DFT results

crystal & space group & method & calculated bandgap [eV] \\
\hline
Lu1 V2 & P6/mmm & HSE12s & 0.00 \\